DFT results

Task: estimate the HSE result for RbZnAlBr₆ [P312, No. 149] (remark: without LO-TO splitting).
Answer: maximum zone-center phonon frequency (no LO-TO splitting) 312 cm^-1

Q: What does r²SCAN give for Rb₂SrCd₂S₄ [C2/m, No. 12] (+2% biaxial strain parallel to (001)) (remark: without LO-TO splitting)?
A: The maximum zone-center phonon frequency (no LO-TO splitting) is 289 cm^-1.